Simulation summary

With one-shot HSE06 on r2SCAN+rVV10 orbitals and geometries, we obtain for a freestanding Hf0.5Zr0.5O2 membrane with (100) faces and 6 cation layers, derived from the polar oIII polymorph (Pca2_1) (polar axis c, Hf and Zr in alternate planes, 1×2 cell, bare, doped with 1 Ti for Hf per 51 Å² cell, dopants in the middle layers) (remark: not checked against measurements; the doped film is only metastable) a solution energy with chemical potentials set by rutile TiO2 and m-HfO2 of -0.018 eV per Ti.